| compound | case | functional | remark | energy barrier for the surface reaction from the adsorbed initial state [eV] |
|---|---|---|---|---|
| decomposition of adsorbed SiI2N(C(CH3)(NCH(CH3)2))(CH(CH3)2) to adsorbed N,N'-diisopropylacetamidinate and adsorbed SiI2 on the Ni termination of δ-Ni2Si(100) (indexed with b < a < c) | iPr-amd: N,N'-diisopropylacetamidinate | optB88-vdW//rev-vdW-DF2 | the same calculation in rev-vdW-DF2 missed its lab check | 0.46 |